Compound  Symmetry  Case  Method  Remark  Result
interstitial Sr in amorphous Ta2O5  -  charge +2, mean over cells' lowest sites  r²SCAN  a learned potential made the glass  net Bader charge of Sr 1.69 e; total magnetic moment 0.0 Bohr magnetons
one Sr atom on free-standing monolayer h-BN with a Stone-Wales defect  -  where it lands from below  r²SCAN+rVV10  the atom heals the defect  net Bader charge of Sr 0.17 e; Hirshfeld spin population of Sr, N↑ − N↓ 0.00 Bohr magnetons; total magnetic moment 0.0 Bohr magnetons; shortest Sr–N distance d_min 3.80 angstrom; shortest Sr–B distance d_min 3.81 angstrom
monoclinic zirconium(IV) oxide  P2_1/c, #14  substitutional Sr on the Zr site paired with substitutional Ga on the Zr site (SrZr–GaZr), charge -3, atom: Sr with 7 O at 2.30 to 2.54 Å, part of the defect  r²SCAN  -  ground-state Bader charge of Sr 1.59 e
one Sr atom on a free-standing graphene membrane with a F-terminated nanopore made by removing one six-membered ring, with 6 rim atoms bearing one F each  -  where it lands  r²SCAN+rVV10  -  net Bader charge of Sr 1.74 e; shortest Sr–F distance d_min 2.25 angstrom